PBEsol on rescaled r2SCAN geometries run on trinickel silicide (Ni3Si) (Pm-3m), helium trapped by the nickel vacancy, He next to 8 Ni and 4 Si (remark: not checked against measurements) finished: binding energy of interstitial helium to the vacancy excluding ZPE (positive for attraction) = 2.96 eV, vacancy trap binding energy for the helium interstitial (attraction positive, r2SCAN ZPVE included) = 2.96 eV
DFT-r2SCAN run on TaC (Fm-3m), He trapped at a vacancy of C, He next to 3 Ta and 3 C (remark: not checked against measurements) finished: binding energy of interstitial helium to the vacancy excluding ZPE (positive for attraction) = 2.04 eV, binding energy Eb between the vacancy and the He interstitial (zero-point vibrations included, positive if binding is favourable) = 2.10 eV